Crystal & Symmetry & Functional & Lowest optical phonon at the zone centre (negative if imaginary) [cm⁻¹] & Mean electronic relative permittivity & Long-wavelength refractive index (mean over directions) & Birefringence (extraordinary less ordinary index) \\
\hline
LaSi2TaO8 & I-4m2, no. 119 & PBEsol & 89.03 & 4.284 & 2.070 & 0.078 \\